DFT results

PbMg5S3Se3 in Cm (at 2 GPa) was studied in LDA, where its volume equals 24.5 A^3/atom.